Compound  System  Method  Remark  Result
4H-carborundum  complex formed by antisite Si on the C sublattice and antisite Si on the C sublattice, 4H polytype, charge +1, spin 1/2, on the hexagonal site of C and the hexagonal site of C, about Cs symmetry, nucleus: C with 4 Si at 1.81 to 1.91 Å, 3.23 Å from the atom with the most spin  PBEsol on HSE06 geometries  -  ¹³C isotropic hyperfine parameter a_iso -0.13 MHz; ¹³C anisotropic hyperfine parameter b (A∥ = a + 2b) 2.36 MHz; spin-up minus spin-down electron count in the atom's Voronoi cell 0.020 electrons
cubic diamond (carbon)  Mn on a lattice site, charge 0, spin 1/2, about D2d symmetry, nucleus: C with 4 C at 1.51 to 1.55 Å, 2.56 Å from the atom with the most spin, mean of 8 alike  r²SCAN on HSE06 geometries  in a test radical the isotropic part was over 25% off the all-electron value  ¹³C isotropic hyperfine parameter a_iso 4.76 MHz; ¹³C anisotropic hyperfine parameter b (A∥ = a + 2b) 1.40 MHz